Simulation summary

high-temperature tetragonal lanthanum copper oxide, +3.6% biaxial strain in the (110) plane; PET-MAD-S 1.6 (machine-learned potential); strain-induced change in total energy: 24.34 meV per atom; average in-plane stress (tensile positive): 7.702 GPa
Cs2Pb2Cl3Br3 (No. 115), +3% biaxial strain in the (001) plane; PBE (remark: doubtful); strain-induced change in total energy: 9.663 meV per atom
SnSiGe2 (No. 166), +0.75% biaxial strain in the (0001) plane; MACE-MPA-0 (machine-learned potential); strain-induced change in total energy: 0.927 meV per atom; average in-plane stress (tensile positive): 0.776 GPa
WMoS3Se (No. 156), -0.8% biaxial strain in the (0001) plane; GFN1-xTB (tight binding) (remark: doubtful: it relaxed to a cell whose proportions differ from the given one's by over 8%); strain-induced change in total energy: 1.483 meV per atom; average in-plane stress (tensile positive): -1.692 GPa
Cu2H2OS (No. 6), -2.4% uniaxial strain along [010]; PET-OMat-S+D3(BJ) (machine-learned potential) (remark: doubtful: it relaxed to a cell whose proportions differ from the given one's by over 8%); strain-induced change in total energy: 1.593 meV per atom; longitudinal stress in uniaxial tension (+) or compression (−): -2.552 GPa
MgZn7O8 (No. 6), +1.6% uniaxial strain along [010]; rigid-ion Morse (force field); strain-induced change in total energy: 0.902 meV per atom; longitudinal stress in uniaxial tension (+) or compression (−): 1.537 GPa
Ge3Si5 (No. 38), +1% biaxial strain in the (100) plane; PBEsol; strain-induced change in total energy: 2.440 meV per atom; average in-plane stress (tensile positive): 1.847 GPa
molybdenum diboride (MoB2) (No. 194), +4.5% biaxial strain in the (11-20) plane, other dimensions held; PET-OMat-S (machine-learned potential); strain-induced change in total energy: 77.77 meV per atom; average in-plane stress (tensile positive): 26.36 GPa
CaCoO2 (P4/mmm), -0.8% uniaxial strain along [100]; rigid-ion Morse (force field); strain-induced change in total energy: 0.468 meV per atom; longitudinal stress in uniaxial tension (+) or compression (−): -1.553 GPa
FeNiB (Ima2), +3.6% biaxial strain in the (001) plane; PBEsol (remark: doubtful); strain-induced change in total energy: 25.40 meV per atom
ThGa2 (No. 141), +1.6% biaxial strain in the (001) plane; MACE-MPA-0 (machine-learned potential); strain-induced change in total energy: 6.918 meV per atom; average in-plane stress (tensile positive): 3.014 GPa
Ag2Cu3NiSn2 (No. 6), +3% biaxial strain in the (100) plane, other dimensions held; PBE (remark: doubtful); strain-induced change in total energy: 17.39 meV per atom
Ti2Pt2GeSi (No. 160), -0.8% biaxial strain in the (0001) plane; MACE-MPA-0 (machine-learned potential); strain-induced change in total energy: 1.845 meV per atom; average in-plane stress (tensile positive): -2.104 GPa
cubic disilver oxide, -1.6% biaxial strain in the (001) plane; PBEsol; strain-induced change in total energy: 0.023 meV per atom; average in-plane stress (tensile positive): -0.072 GPa
BiSbSe3, atomically thin sheet, +2.4% biaxial strain in its plane; LDA; strain-induced change in total energy: 9.261 meV per atom; avg. in-plane σ_2D (tension > 0): 2.052 N/m
HgZnS2 (P63mc), +1.5% uniaxial strain along [1-100]; PET-OMAD-S+D3(BJ) (machine-learned potential); strain-induced change in total energy: 0.866 meV per atom; longitudinal stress in uniaxial tension (+) or compression (−): 0.866 GPa